DFT results

H loss from cyclo[C(CH2CH3)CH2CH2CH2CH2CH]* to the surface, giving cyclo[C(CH2CH3)CH2CH2CH2CHCH]* + H*, on Mo(110) | RPBE//rev-vdW-DF2 | energy of the transition state relative to the gas-phase reactant 0.52 eV
SiH3CH3* → CH3* + SiH3* on Si-terminated TaSi2(10-12) | r²SCAN+rVV10//rev-vdW-DF2 (remark: the same calculation in rev-vdW-DF2 missed its lab check; only an estimate, as no saddle converged; a reactant or product has no intact minimum; further bonds break past the saddle) | energy of the transition state relative to the gas-phase reactant 0.28 eV
the reaction Ir(MeCp)(chd)* → Ir(cyclo[C(CH2)CHCHCHCH])(chd)* + H* on Ir(111) precovered with 7.4 O per nm², 1.61 nm² cell, chd: 1,3-cyclohexadiene | optB88-vdW//rev-vdW-DF2 (remark: the same calculation in rev-vdW-DF2 missed its lab check on clean surfaces' barriers; the barrier may be too high, as the path starts above the reactants' lowest state; any barrier to entering the layer is left out) | energy of the transition state relative to the gas-phase reactant 0.01 eV
scission of the bond between Al and N(CH3)2 in Al(N(CH3)2)2(acac)* giving Al(N(CH3)2)(acac)* + N(CH3)2* on the Al/Co-terminated CoAl(110) slab, acac: acetylacetonate | RPBE//rev-vdW-DF2 (remark: the program warned about an electronic state) | energy of the transition state relative to the gas-phase reactant 1.26 eV
dissociation of adsorbed SiH4 into adsorbed SiH3 and H on Cl-precovered Rh(111) (7.0 Cl atoms per nm²), cell cross-section 1.01 nm^2 | rev-vdW-DF2 (remark: this method missed its lab check on clean surfaces' barriers) | energy of the transition state relative to the gas-phase reactant -1.09 eV
CH3CH2CH3(a) → CH3CH2CH2(a) + H(a) on CoSi(100)-Co/Si | RPBE//rev-vdW-DF2 | energy of the transition state relative to the gas-phase reactant 1.02 eV
AlF2I(a) → AlF2(a) + I(a) on IrAl(110)-Al/Ir | r²SCAN+rVV10//rev-vdW-DF2 (remark: the same calculation in rev-vdW-DF2 missed its lab check; DFT didn't follow the whole path) | energy of the transition state relative to the gas-phase reactant -2.94 eV
reaction TiCpCl3* → TiCl3* + (Cp)* on Si-terminated C54-TiSi2(111) precovered with 8.8 Cl per nm², cell cross-section 1.36 nm^2 | RPBE//rev-vdW-DF2 (remark: the surface itself rearranges; counts from the reactant's rearranged layer; the top may be too high, as its layer is in a higher form than the reactant's; the search may have missed a lower arrangement of the layer; may include a further rebuilding of the surface; a lower path may have been missed; only an estimate, as no saddle converged) | energy of the transition state relative to the gas-phase reactant 4.90 eV
splitting of chemisorbed CO2 into adsorbed CO and an oxygen adatom on Si-terminated Mo3Si(110) | RPBE//rev-vdW-DF2 | energy of the transition state relative to the gas-phase reactant 0.56 eV
H-transfer step from adsorbed CH3C(CH3)C(CH3)CH3 to the Ru(10-11) surface, CH3C(CH3)C(CH3)CH3* → CH3C(CH2)C(CH3)CH3* + H* | RPBE//rev-vdW-DF2 | energy of the transition state relative to the gas-phase reactant 0.74 eV
reaction Al(hfac)I2* → Al(hfac)I* + I* on Al-terminated θ-CuAl2(001), hfac: hexafluoroacetylacetonate | optB88-vdW//rev-vdW-DF2 (remark: the same calculation in rev-vdW-DF2 missed its lab check; an earlier saddle may be higher; the top lies below the separated reactants or products) | energy of the transition state relative to the gas-phase reactant -3.27 eV
SiH3Cl(a) → SiH2Cl(a) + H(a) on Si-terminated t-MoSi2(112) predosed to a coverage of 14.5 F atoms/nm², cell cross-section 1.24 nm^2 | rev-vdW-DF2 (remark: this method missed its lab check on clean surfaces' barriers; the layer has a lower arrangement that the search missed; the surface itself rearranges; the layer rearranges into a higher form than its reference, and a lower one may exist; may include a further rebuilding of the surface) | energy of the transition state relative to the gas-phase reactant 1.04 eV
reaction Ni(iPr-amd)2* → Ni(CH3CH(CH2)NC(CH3)NCH(CH3)CH3)(iPr-amd)* + H* on Al/Ni-terminated NiAl(110) precovered with 12.2 Al per nm², 1.64 nm² cell, iPr-amd: N,N'-diisopropylacetamidinate | r²SCAN+rVV10//rev-vdW-DF2 (remark: the same calculation in rev-vdW-DF2 missed its lab check on clean surfaces' barriers; the surface itself rearranges) | energy of the transition state relative to the gas-phase reactant -2.16 eV
decomposition of adsorbed SiI3OC(CH3)(CHC(CH3)(O)) to adsorbed acetylacetonate and adsorbed SiI3 on the ruthenium/silicon-terminated (110) face of RuSi in the CsCl structure, acac: acetylacetonate | rev-vdW-DF2 (remark: this method missed its lab check; it probably has a faster way to split; only an estimate, as no saddle converged) | energy of the transition state relative to the gas-phase reactant -1.12 eV
the reaction SiH3OC(CH3)(CHC(CH3)(O))* → acac* + SiH3* on Si-terminated NiSi2(111), acac: acetylacetonate | RPBE//rev-vdW-DF2 | energy of the transition state relative to the gas-phase reactant 0.42 eV
reaction Rh(C2H4)2(Cp)* → Rh(cyclo[CCHCHCHCH])(C2H4)2* + H* on Si-terminated MnP-type RhSi(011) (axes b < a < c) | RPBE//rev-vdW-DF2 | energy of the transition state relative to the gas-phase reactant 1.02 eV
H transfer to the surface, SiH3OC(CH3)(CHC(CH3)(O))* → SiH2OC(CH3)(CHC(CH3)(O))* + H*, on Co/Si-terminated CoSi2(110) | RPBE//rev-vdW-DF2 (remark: it probably has a faster way to split) | energy of the transition state relative to the gas-phase reactant 0.20 eV
the reaction SiBr3N(CH3)2* → SiBr2N(CH3)2* + Br* on Si-terminated NbSi2(10-12) | RPBE//rev-vdW-DF2 | energy of the transition state relative to the gas-phase reactant 1.00 eV
the reaction Si3H8* → SiH3SiH2* + SiH3* on Si-terminated TiSi(210) (axes b < c < a) | r²SCAN+rVV10//rev-vdW-DF2 (remark: the same calculation in rev-vdW-DF2 missed its lab check; it probably has a faster way to split) | energy of the transition state relative to the gas-phase reactant -2.21 eV
H-transfer step from adsorbed SiH3CH3 to the Cu(111) surface, SiH3CH3* → SiH2CH3* + H* | RPBE//rev-vdW-DF2 | energy of the transition state relative to the gas-phase reactant 0.46 eV